According to r2SCAN+rVV10, the reaction N-H* + AlMe2(OiPr) → N-AlMe(OiPr)* + CH4 (first ligand exchange) on (101) face of low cristobalite (SiO$_2$) carrying 4.9 NH$_2$ per nm² (1.63 nm² surface cell) (remark: the surface is metastable, as it has a lower form) has a d_Al-N (new bond, final state) of 1.82 Å.
At the r2SCAN+rVV10 level, the reaction AlCl3(g) + NH2* → NH(AlCl2)* + HCl(g) (exchange with a surface group; the two bonds swap partners) at a surface Ga atom on otherwise clean GaN(10$\bar{1}$0) surface (H on an adjacent N, 1.32 nm² surface cell) shows a d_Al-N (new bond, final state) of 1.90 Å.